Calculated properties

1. gaseous MnS, name: manganese monosulfide: ωB97M-V//ωB97X-D3(BJ) (remark: a ground state's spin is unsure) proportion of Mn 4s character in the extra electron's orbital in the optimised anion structure 39 %, proportion of S 3p character in the extra electron's orbital in the optimised anion structure 33 %, fraction of the excess-electron orbital not spanned by the occupied free-atom shells at the anion equilibrium geometry 23 %, √⟨r²⟩ of the excess-electron orbital at the anion's equilibrium structure 2.4 Å